DFT results

formula, functional, remark, result
Nb(110) on a NbB(010) substrate, r2SCAN+rVV10, this method failed its lab check, work of separation 4.33 J/m²; work of adhesion (at most twice the metal's surface energy) 4.33 J/m²; contact angle 42 degrees
Rh(001) on SrO(110) (rock salt structure), r2SCAN+rVV10 with HSE06 band edges, -, electron barrier 2.00 eV
P-6m2 WC(10-10) on Pbam PbZrO3(001), r2SCAN+rVV10, -, shortest distance across 2.22 Å; interface dipole 1.55 eV
Zr3In on AlN(0001), r2SCAN with HSE06 band edges, this method failed its lab check, electron barrier 2.68 eV; hole barrier 2.92 eV
CaTe(100)/Ta₂O₅(111) interface, r2SCAN+rVV10, -, work of separation 0.67 J/m²; shortest distance across 2.24 Å; interface dipole -0.09 eV
MgAs₄(100) with a bcc W(110) overlayer, r2SCAN+rVV10 with HSE06 band edges, this method failed a lab check: a barrier's change between two metals on one substrate, electron barrier 1.09 eV; hole barrier 0.31 eV
Re(0001) on KBr(110) (rock salt structure), r2SCAN+rVV10, this method failed a lab check: a work of adhesion's change between two substrates, work of separation 0.55 J/m²; work of adhesion (at most twice the metal's surface energy) 0.55 J/m²; contact angle 146 degrees
LaSe(100)/AlAs(110) interface, r2SCAN+rVV10, -, shortest distance across 2.93 Å; interface dipole -2.25 eV
solid solution of indium in nickel at a temperature of 550 K, r²SCAN, -, free energy of segregation to grain boundaries -0.766 eV; segregation energy at the deepest site -1.077 eV; volume added per dissolved atom 8.684 Å³
P42/mnm GeO2(110) on I-42d CuGaSe2(101), r2SCAN+rVV10, -, work of separation 0.79 J/m²; shortest distance across 1.96 Å; interface dipole 0.60 eV
TaV₂/SiGe(110) interface, r2SCAN with HSE06 band edges, this method failed its lab check, electron barrier 0.60 eV; hole barrier 0.43 eV
Hf₀.₆Mg₀.₄O₁.₆–4H-SiC interface, r2SCAN with hybrid band edges, a learned potential made the glass, hole barrier 2.297 eV
TiN(100)/MnF₂(110) interface, r2SCAN+rVV10, -, shortest distance across 2.04 Å; interface dipole -1.80 eV
Bi(0001) on a V₂C(110) substrate, r2SCAN+rVV10, -, work of separation 2.00 J/m²; work of adhesion (at most twice the metal's surface energy) 0.62 J/m²; contact angle 0 degrees; spacing 1.75 Å
CdTe(100)/KBr(100) interface, r2SCAN+rVV10, -, work of separation 0.31 J/m²; shortest distance across 2.96 Å; interface dipole 1.32 eV
TbZn(100)/Ca₄P₂O(001) interface, r2SCAN+rVV10, this method failed a lab check: work of separation, work of separation 1.30 J/m²
Pd₄S(100)/KErS₂(101̄4) interface, r2SCAN+rVV10, this method failed a lab check: work of separation, work of separation 1.36 J/m²
TiS₂/single-layer SnSe, r2SCAN+rVV10, -, unrelaxed work of separation 0.405 J/m²; spacing 3.057 Å; work function of the contact 5.912 eV; change of vacuum level on adding the sheet -1.036 eV
Cu on c-BN(110), r2SCAN with HSE06 band edges, this method failed its lab check, electron barrier 2.67 eV; hole barrier 3.11 eV
"Sr₀.₅Ca₀.₅TiO₃/LaAlO₃ heterojunction, strained to BiAlO₃ (001)", a dielectric-dependent hybrid + spin-orbit coupling, -, hole barrier from the first layer into the second 0.185 eV; calculated first layer's gap 3.692 eV; calculated second layer's gap 5.620 eV
R-3 Ba2BiSbO6(01-12) on I-42d MgGeAs2(001), r2SCAN+rVV10, -, shortest distance across 1.88 Å
PtSe₂(0001)/SrHg(111) interface, r2SCAN+rVV10, -, work of separation 1.00 J/m²; shortest distance across 2.89 Å; contact potential 2.41 eV
LaP(100) with an YSe(100) overlayer, r2SCAN+rVV10 with HSE06 band edges, this method failed a lab check: a barrier's change between two metals on one substrate, electron barrier -0.44 eV; hole barrier 0.52 eV
PdGa/diamond(001) interface, r2SCAN with HSE06 band edges, this method failed its lab check, electron barrier 4.70 eV; hole barrier 0.60 eV